a collision-limit estimate on CCSD(T)//PBE0-D3(BJ) predicts that the gas-phase reaction NbCl4(NH2) → NbCl4 + NH2 (remark: not checked against measurements) has a log10 of an upper bound on the high-pressure rate constant in s⁻¹ (200 °C) of -12.2, a log10 of an upper bound on the high-pressure rate constant in s⁻¹ (300 °C) of -6.9 and a log10 of an upper bound on the high-pressure rate constant in s⁻¹ (400 °C) of -3.2.
a collision-limit estimate on r2SCAN-D4//PBE0-D3(BJ) gives the gas-phase reaction Lu(OtBu)3 → Lu(OtBu)2 + OtBu (remark: not checked against measurements) a log10 of an upper bound on the high-pressure rate constant in s⁻¹ (200 °C) of -29.0, a log10 of an upper bound on the high-pressure rate constant in s⁻¹ (300 °C) of -20.7 and a log10 of an upper bound on the high-pressure rate constant in s⁻¹ (400 °C) of -14.8.
a collision-limit estimate on PBE0-D3(BJ) gives the gas-phase reaction Ir(iPr-amd)(cod) → Ir(cod) + iPr-amd (cod: 1,5-cyclooctadiene, iPr-amd: N,N'-diisopropylacetamidinato) (remark: not checked against measurements) a log10 of an upper bound on the high-pressure rate constant in s⁻¹ (200 °C) of -28.6, a log10 of an upper bound on the high-pressure rate constant in s⁻¹ (300 °C) of -19.7 and a log10 of an upper bound on the high-pressure rate constant in s⁻¹ (400 °C) of -13.5.
a collision-limit estimate on r2SCAN-D4//PBE0-D3(BJ) gives the gas-phase reaction HfF(OMe)3 → HfF(OMe)2 + OMe (remark: not checked against measurements) a log10 of an upper bound on the high-pressure rate constant in s⁻¹ (200 °C) of -31.3, a log10 of an upper bound on the high-pressure rate constant in s⁻¹ (300 °C) of -22.3 and a log10 of an upper bound on the high-pressure rate constant in s⁻¹ (400 °C) of -15.9.
a collision-limit estimate on ωB97M(2)//PBE0-D3(BJ) gives the gas-phase reaction TaMeF4 → TaMeF3 + F (remark: not checked against measurements) a log10 of an upper bound on the high-pressure rate constant in s⁻¹ (200 °C) of -47.4, a log10 of an upper bound on the high-pressure rate constant in s⁻¹ (300 °C) of -36.0 and a log10 of an upper bound on the high-pressure rate constant in s⁻¹ (400 °C) of -28.0.
a collision-limit estimate on CCSD(T)//PBE0-D3(BJ) gives the gas-phase reaction RhCp(cod) → Rh(cod) + Cp (cod: 1,5-cyclooctadiene) (remark: not checked against measurements) a log10 of an upper bound on the high-pressure rate constant in s⁻¹ (200 °C) of -25.4, a log10 of an upper bound on the high-pressure rate constant in s⁻¹ (300 °C) of -17.4 and a log10 of an upper bound on the high-pressure rate constant in s⁻¹ (400 °C) of -11.7.
a collision-limit estimate on r2SCAN-D4//PBE0-D3(BJ) gives the gas-phase reaction Ru(dmamp)2 → Ru(dmamp) + dmamp (dmamp: 1-dimethylamino-2-methyl-2-propoxo) (remark: not checked against measurements; a ground state's spin is unsure) a log10 of an upper bound on the high-pressure rate constant in s⁻¹ (200 °C) of -30.7, a log10 of an upper bound on the high-pressure rate constant in s⁻¹ (300 °C) of -21.5 and a log10 of an upper bound on the high-pressure rate constant in s⁻¹ (400 °C) of -15.0.
a collision-limit estimate on r2SCAN-D4//PBE0-D3(BJ) gives the gas-phase reaction Pd(PF3)3 → Pd(PF3)2 + PF3 (remark: not checked against measurements) a log10 of an upper bound on the high-pressure rate constant in s⁻¹ (200 °C) of 5.6, a log10 of an upper bound on the high-pressure rate constant in s⁻¹ (300 °C) of 7.7 and a log10 of an upper bound on the high-pressure rate constant in s⁻¹ (400 °C) of 9.2.
a collision-limit estimate on PBE0-D3(BJ) predicts that the gas-phase reaction ScCl2I → ScCl2 + I (remark: not checked against measurements) has a log10 of an upper bound on the high-pressure rate constant in s⁻¹ (200 °C) of -22.0, a log10 of an upper bound on the high-pressure rate constant in s⁻¹ (300 °C) of -15.3 and a log10 of an upper bound on the high-pressure rate constant in s⁻¹ (400 °C) of -10.6.
a collision-limit estimate on PBE0-D3(BJ) predicts that the gas-phase reaction GaCl2(dmae) → GaCl2 + dmae (dmae: 2-dimethylaminoethoxo) (remark: not checked against measurements) has a log10 of an upper bound on the high-pressure rate constant in s⁻¹ (200 °C) of -27.3, a log10 of an upper bound on the high-pressure rate constant in s⁻¹ (300 °C) of -18.9 and a log10 of an upper bound on the high-pressure rate constant in s⁻¹ (400 °C) of -13.0.
a collision-limit estimate on PBE0-D3(BJ) gives the gas-phase reaction ZrCp2(OMe)2 → ZrCp2(OMe) + OMe (remark: not checked against measurements) a log10 of an upper bound on the high-pressure rate constant in s⁻¹ (200 °C) of -21.8, a log10 of an upper bound on the high-pressure rate constant in s⁻¹ (300 °C) of -14.7 and a log10 of an upper bound on the high-pressure rate constant in s⁻¹ (400 °C) of -9.7.
a collision-limit estimate on CCSD(T)//PBE0-D3(BJ) gives the gas-phase reaction SiH3(NHEt) → SiH3 + NHEt (remark: not checked against measurements) a log10 of an upper bound on the high-pressure rate constant in s⁻¹ (200 °C) of -25.7, a log10 of an upper bound on the high-pressure rate constant in s⁻¹ (300 °C) of -18.0 and a log10 of an upper bound on the high-pressure rate constant in s⁻¹ (400 °C) of -12.6.
a collision-limit estimate on ωB97M-V//PBE0-D3(BJ) predicts that the gas-phase reaction TeMe(SH) → TeMe + SH (remark: not checked against measurements; spin-orbit coupling is treated only roughly) has a log10 of an upper bound on the high-pressure rate constant in s⁻¹ (200 °C) of -7.1, a log10 of an upper bound on the high-pressure rate constant in s⁻¹ (300 °C) of -2.9 and a log10 of an upper bound on the high-pressure rate constant in s⁻¹ (400 °C) of 0.0.
a collision-limit estimate on r2SCAN-D4//PBE0-D3(BJ) gives the gas-phase reaction ZrCl3(NMe2) → ZrCl3 + NMe2 (remark: not checked against measurements) a log10 of an upper bound on the high-pressure rate constant in s⁻¹ (200 °C) of -20.6, a log10 of an upper bound on the high-pressure rate constant in s⁻¹ (300 °C) of -13.7 and a log10 of an upper bound on the high-pressure rate constant in s⁻¹ (400 °C) of -8.9.
a collision-limit estimate on CCSD(T)//PBE0-D3(BJ) gives the gas-phase reaction Bi(tBu)Cl2 → BiCl2 + tBu (remark: not checked against measurements) a log10 of an upper bound on the high-pressure rate constant in s⁻¹ (200 °C) of -2.1, a log10 of an upper bound on the high-pressure rate constant in s⁻¹ (300 °C) of 1.8 and a log10 of an upper bound on the high-pressure rate constant in s⁻¹ (400 °C) of 4.5.
a collision-limit estimate on CCSD(T)//PBE0-D3(BJ) gives the gas-phase reaction Ti(NiPr2)(OMe)3 → Ti(OMe)3 + NiPr2 (remark: not checked against measurements) a log10 of an upper bound on the high-pressure rate constant in s⁻¹ (200 °C) of -12.0, a log10 of an upper bound on the high-pressure rate constant in s⁻¹ (300 °C) of -6.1 and a log10 of an upper bound on the high-pressure rate constant in s⁻¹ (400 °C) of -2.0.
a collision-limit estimate on PBE0-D3(BJ) gives the gas-phase reaction ReCp(CO)2(py) → ReCp(CO)(py) + CO (py: pyridine) (remark: not checked against measurements; a ground state's spin is unsure) a log10 of an upper bound on the high-pressure rate constant in s⁻¹ (200 °C) of -14.1, a log10 of an upper bound on the high-pressure rate constant in s⁻¹ (300 °C) of -8.5 and a log10 of an upper bound on the high-pressure rate constant in s⁻¹ (400 °C) of -4.5.
a collision-limit estimate on CCSD(T)//PBE0-D3(BJ) gives the gas-phase reaction GeCpMe3 → GeMe3 + Cp (remark: not checked against measurements) a log10 of an upper bound on the high-pressure rate constant in s⁻¹ (200 °C) of -11.4, a log10 of an upper bound on the high-pressure rate constant in s⁻¹ (300 °C) of -6.0 and a log10 of an upper bound on the high-pressure rate constant in s⁻¹ (400 °C) of -2.2.
a collision-limit estimate on CCSD(T)//PBE0-D3(BJ) gives the gas-phase reaction AsMe2(NHMe) → AsMe2 + NHMe (remark: not checked against measurements) a log10 of an upper bound on the high-pressure rate constant in s⁻¹ (200 °C) of -9.9, a log10 of an upper bound on the high-pressure rate constant in s⁻¹ (300 °C) of -4.9 and a log10 of an upper bound on the high-pressure rate constant in s⁻¹ (400 °C) of -1.4.
a collision-limit estimate on r2SCAN-D4//PBE0-D3(BJ) predicts that the gas-phase reaction TaCl5(NMe3) → TaCl5 + NMe3 (remark: not checked against measurements) has a log10 of an upper bound on the high-pressure rate constant in s⁻¹ (200 °C) of 8.6, a log10 of an upper bound on the high-pressure rate constant in s⁻¹ (300 °C) of 10.3 and a log10 of an upper bound on the high-pressure rate constant in s⁻¹ (400 °C) of 11.5.
a collision-limit estimate on ωB97M-V//PBE0-D3(BJ) predicts that the gas-phase reaction Al(SiCl3)Cl2 → AlCl2 + SiCl3 (remark: not checked against measurements) has a log10 of an upper bound on the high-pressure rate constant in s⁻¹ (200 °C) of -14.4, a log10 of an upper bound on the high-pressure rate constant in s⁻¹ (300 °C) of -8.6 and a log10 of an upper bound on the high-pressure rate constant in s⁻¹ (400 °C) of -4.6.
a collision-limit estimate on ωB97M(2)//PBE0-D3(BJ) predicts that the gas-phase reaction CrO2F2 → CrO2F + F (remark: not checked against measurements) has a log10 of an upper bound on the high-pressure rate constant in s⁻¹ (200 °C) of -32.9, a log10 of an upper bound on the high-pressure rate constant in s⁻¹ (300 °C) of -24.0 and a log10 of an upper bound on the high-pressure rate constant in s⁻¹ (400 °C) of -17.8.
a collision-limit estimate on CCSD(T)//PBE0-D3(BJ) predicts that the gas-phase reaction Al(CH2Ph)Cl2 → AlCl2 + CH2Ph (remark: not checked against measurements) has a log10 of an upper bound on the high-pressure rate constant in s⁻¹ (200 °C) of -13.2, a log10 of an upper bound on the high-pressure rate constant in s⁻¹ (300 °C) of -7.5 and a log10 of an upper bound on the high-pressure rate constant in s⁻¹ (400 °C) of -3.5.
a collision-limit estimate on PBE0-D3(BJ) gives the gas-phase reaction SiCl3(OH) → SiCl3 + OH (remark: not checked against measurements) a log10 of an upper bound on the high-pressure rate constant in s⁻¹ (200 °C) of -38.9, a log10 of an upper bound on the high-pressure rate constant in s⁻¹ (300 °C) of -29.0 and a log10 of an upper bound on the high-pressure rate constant in s⁻¹ (400 °C) of -22.1.
a collision-limit estimate on CCSD(T)//PBE0-D3(BJ) predicts that the gas-phase reaction Zr(GeH3)Cl3 → ZrCl3 + GeH3 (remark: not checked against measurements) has a log10 of an upper bound on the high-pressure rate constant in s⁻¹ (200 °C) of -7.4, a log10 of an upper bound on the high-pressure rate constant in s⁻¹ (300 °C) of -3.0 and a log10 of an upper bound on the high-pressure rate constant in s⁻¹ (400 °C) of 0.1.
a collision-limit estimate on ωB97M(2)//PBE0-D3(BJ) gives the gas-phase reaction WCl5I → WCl5 + I (remark: not checked against measurements; spin-orbit coupling is treated only roughly) a log10 of an upper bound on the high-pressure rate constant in s⁻¹ (200 °C) of 9.1, a log10 of an upper bound on the high-pressure rate constant in s⁻¹ (300 °C) of 10.4 and a log10 of an upper bound on the high-pressure rate constant in s⁻¹ (400 °C) of 11.4.
a collision-limit estimate on CCSD(T)//PBE0-D3(BJ) predicts that the gas-phase reaction AsH2(OtBu) → AsH2 + OtBu (remark: not checked against measurements) has a log10 of an upper bound on the high-pressure rate constant in s⁻¹ (200 °C) of -12.1, a log10 of an upper bound on the high-pressure rate constant in s⁻¹ (300 °C) of -6.7 and a log10 of an upper bound on the high-pressure rate constant in s⁻¹ (400 °C) of -3.0.
a collision-limit estimate on ωB97M(2)//PBE0-D3(BJ) gives the gas-phase reaction Sr(dmap)2 → Sr(dmap) + dmap (dmap: 1-dimethylamino-2-propoxo) (remark: not checked against measurements) a log10 of an upper bound on the high-pressure rate constant in s⁻¹ (200 °C) of -26.3, a log10 of an upper bound on the high-pressure rate constant in s⁻¹ (300 °C) of -17.9 and a log10 of an upper bound on the high-pressure rate constant in s⁻¹ (400 °C) of -12.1.
a collision-limit estimate on CCSD(T)//PBE0-D3(BJ) gives the gas-phase reaction WCl → W + Cl (remark: not checked against measurements; a ground state's spin is unsure) a log10 of an upper bound on the high-pressure rate constant in s⁻¹ (200 °C) of -29.5, a log10 of an upper bound on the high-pressure rate constant in s⁻¹ (300 °C) of -21.8 and a log10 of an upper bound on the high-pressure rate constant in s⁻¹ (400 °C) of -16.4.
a collision-limit estimate on ωB97M(2)//PBE0-D3(BJ) gives the gas-phase reaction Nb(iPr)F4 → NbF4 + iPr (remark: not checked against measurements) a log10 of an upper bound on the high-pressure rate constant in s⁻¹ (200 °C) of -4.1, a log10 of an upper bound on the high-pressure rate constant in s⁻¹ (300 °C) of 0.0 and a log10 of an upper bound on the high-pressure rate constant in s⁻¹ (400 °C) of 2.9.
a collision-limit estimate on ωB97M(2)//PBE0-D3(BJ) gives the gas-phase reaction TeHCl → TeCl + H (remark: not checked against measurements; spin-orbit coupling is treated only roughly) a log10 of an upper bound on the high-pressure rate constant in s⁻¹ (200 °C) of -12.6, a log10 of an upper bound on the high-pressure rate constant in s⁻¹ (300 °C) of -7.7 and a log10 of an upper bound on the high-pressure rate constant in s⁻¹ (400 °C) of -4.2.
a collision-limit estimate on PBE0-D3(BJ) gives the gas-phase reaction [Y(OH)3]2 → 2 Y(OH)3 (remark: not checked against measurements) a log10 of an upper bound on the high-pressure rate constant in s⁻¹ (200 °C) of -10.3, a log10 of an upper bound on the high-pressure rate constant in s⁻¹ (300 °C) of -5.3 and a log10 of an upper bound on the high-pressure rate constant in s⁻¹ (400 °C) of -1.8.